Calculated properties

Q: What does DFT-r2SCAN give for ScZr<sub>2</sub>Cu<sub>2</sub> (P4/mbm, no. 127)?
A: The electric field gradient (EFG) V<sub>zz</sub> at scandium nuclei is 2.03 ×10²¹ V/m², the EFG asymmetry parameter η at the Sc site is 0.00, the magnitude of C<sub>Q</sub>(Sc) is 10.8 MHz, the highest nuclear quadrupole resonance frequency of scandium is 2.31 MHz, the electric field gradient (EFG) V<sub>zz</sub> at zirconium nuclei is 3.81 ×10²¹ V/m² and the EFG asymmetry parameter η at the Zr site is 0.12.

Task: estimate the r2SCAN+U result for BiNiTeO<sub>6</sub> (P-31c, no. 163).
Answer: electric field gradient (EFG) V<sub>zz</sub> at bismuth nuclei -9.78 ×10²¹ V/m², EFG asymmetry parameter η at the Bi site 0.00, magnitude of C<sub>Q</sub>(Bi) 99.8 MHz, highest nuclear quadrupole resonance frequency of bismuth 16.6 MHz, electric field gradient (EFG) V<sub>zz</sub> at nickel nuclei -0.08 ×10²¹ V/m² and EFG asymmetry parameter η at the Ni site 0.00